compound & space group & functional & mean energy of the F centre's absorption band by TDDFT [eV] & photon energy of the lowest part of the F centre's band by TDDFT [eV] & splitting of the F centre's band by TDDFT [eV] \\
\hline
Sr$_4$CaO$_5$ & No. 87 & TDDFT on the F centre (PBE0, in an embedded cluster) & 3.32 & 2.96 & 0.54 \\